First-principles data

| Formula | Space group | Theory | Formation energy [eV/atom] | observed |
|---|---|---|---|---|
| Cs3BAs2 | C2/c | r²SCAN+rVV10 | -0.56 | - |
| YInO3 | P63cm | r²SCAN+rVV10 | -2.91 | - |
| B1 lutetium monoselenide | - | DFT-r2SCAN | -1.75 | - |
| Pt3Si | Pnma | DFT-r2SCAN | -0.53 | Pt3Si (phase not stated): formation enthalpy = -0.5464 eV/atom |
| Mn3FeAl4 | P4/mmm | DFT-r2SCAN | -0.29 | - |
| Cu2CdSnTe3S | Cm | HSE06+D3 | -0.30 | - |
| K2SiAs2 | Ibam | r²SCAN+rVV10 | -0.58 | - |
| BaAl4Se7 | Pc | DFT-HSE06 | -1.27 | - |
| Sr3Ga2O6 | I4/mmm | DFT-r2SCAN | -2.65 | - |
| CuHg2AlS4 | I-4 | DFT-r2SCAN | -0.59 | - |
| NaCaP3O9 | P-1 | r²SCAN+rVV10 | -2.66 | - |
| MnFe2B4 | Immm | DFT-PBEsol | -0.40 | - |
| wurtz-stannite Cu2MgSiSe4 | - | r²SCANh | -0.70 | - |
| In3Se2S2 | C2/m | DFT-r2SCAN | -0.68 | - |
| SbSiTe3 | R-3 | r²SCAN+D4 | -0.14 | - |
| CuNbTe2 | P21/m | r²SCAN+rVV10 | -0.41 | - |